First-principles data

4H-SiC, K replacing C, 4H, C(h) site, charge state +1, 2 unpaired electrons, free-carrier scattering neglected, directionally averaged; r²SCAN + T-matrix and Boltzmann transport (remark: this method missed its lab check on dopants that give free carriers; the defect's scattering is probably a little low; leaves out scattering by the defect's spin or reorientation; rough, as it's largely extrapolated to long waves); lattice thermal conductivity at room temperature for a defect concentration of 1 × 10²¹ cm⁻³: 68.7 W/mK